First-principles data

According to optB88-vdW, Mn2Co3NiAu2N in #42 has a total magnetic moment per atom of 1.08 Bohr magnetons per atom. According to hybrid DFT (HSE06), a thin film exposing the (11-20) face of Ru2Co2NiAl5 intermetallic (thickness t ≈ 8 Å (ordered-cell indices), Si substitution at the outermost Al sites) has a total magnetic moment per atom of 0.24 Bohr magnetons per atom. At the DFT (LDA) level, a 2D form of CaMnCl6 (calcium manganese chloride) in #5 (2-layer stack) shows a total magnetic moment per atom of 0.38 Bohr magnetons per atom. At the DFT (PBEsol) level, the (010) surface of IrCo in Pnma (8.4 Å film) shows a total magnetic moment per atom of 0.74 Bohr magnetons per atom. At the SCAN+rVV10 level, SrMnSb2 (strontium manganese antimonide) in #129 (remark: not the ground state) shows a total magnetic moment per atom of 1.03 Bohr magnetons per atom. At the r2SCAN+D3(BJ)-ATM level, a (010) slab of Ca2VO4 (calcium vanadium oxide) in #55 (4.6 Å thick) shows a total magnetic moment per atom of 0.14 Bohr magnetons per atom. At the hybrid DFT (HSE06) level, Mn2Se3 (manganese selenide) in #148 shows a total magnetic moment per atom of 1.60 Bohr magnetons per atom. At the DFT (r2SCAN) level, a (110) slab of MnRh2Al3 intermetallic in #123 (8.3 Å thick) shows a total magnetic moment per atom of 0.60 Bohr magnetons per atom. At the hybrid DFT (HSE06) level, Ru2RhCo3 intermetallic in #156 shows a total magnetic moment per atom of 1.04 Bohr magnetons per atom. According to r2SCAN-L, Sr4FePtO8 in Cmmm has a total magnetic moment per atom of 0.29 Bohr magnetons per atom. At the MS-B86bl level, Dy2AuAl6Si4 (dysprosium gold aluminum silicide) in #166 (remark: not the ground state) shows a total magnetic moment per atom of 0.70 Bohr magnetons per atom. According to hybrid DFT (HSE06), a thin film exposing the (110) face of Cs2TlVF6 (cesium thallium vanadium fluoride) (film thickness ~13 Å) has a total magnetic moment per atom of 0.20 Bohr magnetons per atom. According to SCAN+rVV10, a 2D form of Mn2GeI6 in #162 (2-layer stack) (remark: not the ground state) has a total magnetic moment per atom of 1.11 Bohr magnetons per atom. According to r2SCAN+rVV10, a (110) slab of Ca4FeO5 (calcium iron oxide) in #87 (10.4 Å thick) has a total magnetic moment per atom of 0.41 Bohr magnetons per atom. According to r2SCAN+D3(BJ), a 2D form of 1T-VBr2 (4-layer stack) (remark: not the ground state) has a total magnetic moment per atom of 1.00 Bohr magnetons per atom. At the DFT (PBEsol) level, Mn4AlC2As(11-20) surface in #187 (5.8 Å thick) shows a total magnetic moment per atom of 0.95 Bohr magnetons per atom. According to DFT (PBEsol), the (101) surface of Zr3RuFe2 in P4/mmm (6.0 Å film) has a total magnetic moment per atom of 0.31 Bohr magnetons per atom. According to DFT (PBEsol), a (11-20) slab of IrCo2Pt intermetallic in #166 (7.9 Å thick) has a total magnetic moment per atom of 1.07 Bohr magnetons per atom. At the DFT (r2SCAN) level, BaMnIn3 intermetallic in #221 shows a total magnetic moment per atom of 0.38 Bohr magnetons per atom. According to DFT (PBEsol), MnFe2Ni4Ga intermetallic in #38 has a total magnetic moment per atom of 1.23 Bohr magnetons per atom. At the rVV10 level, MnNi2S6 (manganese nickel sulfide) in #12 shows a total magnetic moment per atom of 0.32 Bohr magnetons per atom. According to DFT (PBEsol), a (100) slab of Co3Cu4 intermetallic in #107 (5.0 Å thick) has a total magnetic moment per atom of 0.75 Bohr magnetons per atom. At the DFT (r2SCAN) level, Fe6Co2Pt in Immm shows a total magnetic moment per atom of 2.39 Bohr magnetons per atom. According to optB86b-vdW+U, PuOCl in P4/nmm has a total magnetic moment per atom of 1.67 Bohr magnetons per atom. At the N12 level, a (110) slab of ScCoCuIn intermetallic in #216 (4.4 Å thick) shows a total magnetic moment per atom of 0.01 Bohr magnetons per atom. According to hybrid DFT (HSE06), a (010) slab of RuCo4Ni intermetallic in #38 (3.8 Å thick) has a total magnetic moment per atom of 1.86 Bohr magnetons per atom. At the r2SCAN+rVV10 level, a (110) slab of FrRbMnF6 (francium rubidium manganese fluoride) in #216 (6.3 Å thick) shows a total magnetic moment per atom of 0.33 Bohr magnetons per atom. According to hybrid DFT (HSE06), the (010) surface of VPd5 in Cmmm (17.1 Å film) has a total magnetic moment per atom of 0.28 Bohr magnetons per atom. According to DFT (PBEsol), a (110) film of HfCu2In (about 9 Å thick, with Co for the outermost Cu) (remark: doubtful) has a total magnetic moment per atom of 0.03 Bohr magnetons per atom. According to r2SCAN+rVV10, a (101) slab of CaCoSb2 (calcium cobalt antimonide) in #129 (7.8 Å thick) has a total magnetic moment per atom of 0.57 Bohr magnetons per atom. According to BEEF-vdW, the (100) surface of LaFeSi2 in Cmcm (6.2 Å film) has a total magnetic moment per atom of 0.51 Bohr magnetons per atom. At the DFT (r2SCAN) level, a (11-20) slab of RhCo3Ni2 intermetallic in #156 (7.6 Å thick) shows a total magnetic moment per atom of 1.35 Bohr magnetons per atom.